Calculations on a Zn atom (bonded to 4 O at 1.92 to 2.02 Å) in low-density non-crystalline InGaZnO4 (mass density 5.53 g/cm³) (undefected host, quenched structure no. 6) with DFT-r2SCAN (remark: such values missed their lab check; a learned potential made the glass) yield a zinc-67 quadrupolar coupling C_Q of 20.9 MHz and an EFG tensor asymmetry of 0.79.